Computed values

When trigonal MgCdHg₂Se₄ (space group P3m1) (ordered, space group P3m1, 40% unlike pairs) is calculated with PET-OMat-S (machine-learned potential), the energy per atom referenced to the P3m1-ordered phase with 20% unlike pairs is 3.112 meV/atom.

When trigonal MgHg₄S₅ (space group P3m1) (ordered, space group P3m1, 10% unlike pairs) is calculated with optB88-vdW (remark: doubtful: it includes the strain energy of another functional's geometry), the energy per atom referenced to the P3m1-ordered phase with 20% unlike pairs is -0.852 meV/atom.